Calculated properties

At the DFT (PBEsol) level, orthorhombic Ge2O8SiZr (space group Cmmm) shows a longest Ge bond length in the first coordination shell of 1.934 Å.
According to PBE+D3(BJ), CdI2-type stannic selenide (-1.5% (0001) biaxial strain, out-of-plane dimension fixed) has an E_strain of 4.963 meV per atom and an avg. in-plane stress (+ = tension) of -2.118 GPa.